First-principles data

| Formula | Space group | Method | Remark | Result |
|---|---|---|---|---|
| PbCdSnTe3 | P3m1 | PET-OMAD-S (machine-learned potential) | - | energy of formation -0.31 eV/atom |
| Sr2LaNbO6 | C2/m | revTPSS | doubtful: it includes the strain energy of another functional's geometry | energy of formation -2.95 eV/atom |
| Sr3Ga3Ge2TaO14 | P321 | MACE-MPA-0 (machine-learned potential) | without LO-TO splitting | top optical phonon 760 cm-1 |
| B2Se3 (boron selenide) | P3_121 | r2SCAN | - | energy of formation -0.05 eV/atom |